Compound, Space group, System, Functional, Remark, Result, experiment
cesium tetrathiotungstate, Pnma, -, HSE06, -, theoretical bandgap 3.00 eV, -
Y-Cu compound Y₃Cu, Pnma, (031)-oriented surface, r2SCAN, -, electron work function 3.40 eV, -
Sr2CrSbO6, Fm-3m, -, derived from the RPA on the spins' coupling (on r2SCAN+U's orbitals), -, EFM − E_AFM for the lowest antiparallel configuration (RPA) 6 meV per magnetic atom, -
Mn₃Se₂S₄, P2₁/c, -, HSE06, -, theoretical bandgap 1.84 eV, -
barium silver oxide Ba₂Ag₂O₅, Pna2₁, (110)-oriented surface, r2SCAN+U+rVV10, perhaps lowered by a distortion, γ_surf 0.71 J/m^2, -
Rb2Sr(SeO4)2, R-3m, -, r2SCAN, -, magnetic moment per atom 0.00 Bohr magnetons per atom, -
Au-Be compound AuBe, P2₁3, (110)-oriented surface, r2SCAN, -, γ_surf 1.33 J/m^2, -
19H-SiC, P3m1, -, HSE06, -, theoretical minimum vertical gap between the valence and conduction bands 4.11 eV, "SiC (cubic, F-43m): smallest direct gap = 6.0 eV (300 K)"
Rh-Pt compound RhPt₃, I4/mmm, (111)-oriented surface, r2SCAN, -, electron work function 5.26 eV, -
BaAuO2, C2/m, (001) surface, r2SCAN, -, γ_surf 0.68 J/m^2, -
manganese cobalt copper germanide MnCoCuGe₂, Pmma, -, PBEsol, -, ρ_calc 8.39 g/cm^3; E_compound − E_competing phases 4 meV per atom; density of states at the Fermi level 0.59 per eV per atom, -
BaSrYSbO₆, F-43m, -, r2SCAN, -, ρ_calc 6.02 g/cm^3; E_compound − E_competing phases 27 meV per atom; E_coh per atom 5.68 eV/atom, -